- B1 Br2 Cd2 O3 Rb1 (space group R32): r2SCAN meta-GGA (remark: doubtful: two programs disagree under PBEsol) extraordinary minus ordinary refractive index 0.037
- MgRu2Ge2 (space group I4/mmm): DFT (PBEsol) C33 207.0 GPa, C44 21.22 GPa, directionally averaged bare plasma frequency 2.561 eV, free-carrier plasma energy in the ab plane 2.837 eV, ωp ∥ c 1.892 eV, ρ0λ averaged over transport directions 33.59 10⁻¹⁶ Ω m²
- Co3 Fe1 Mn2 Si6 (space group C2/m): r2SCAN meta-GGA ΔHf -0.3 eV atom⁻¹
- Sr4MgTe5 (space group R-3m): PET-OMAD-S (machine-learned potential) atomic volume 34 A^3/atom